When a threefold-coordinated N with a dangling bond (bonded to two Ga and one Al) near Si₃N₄/Al₀.₂₅Ga₀.₇₅N interfaces on polar Al₀.₂₅Ga₀.₇₅N faces (1.0 Å into the Al0.25Ga0.75N from interface 2, the N face, (000-1), of Al0.25Ga0.75N against Si3N4, total charge +1, reaction: N-H + H on an anion → bare N + H2) is calculated with HSE06 (remark: one path at one site in one model; the bonds that change differ from those named; the H2 is bound to the site; the path dips below its start; a lower spin state wasn't relaxed; not checked against measurements), the ΔE of the initial state vs. lone neutral DB, free H₂ and one hole at E_VBM(Al₀.₂₅Ga₀.₇₅N) is -5.44 eV.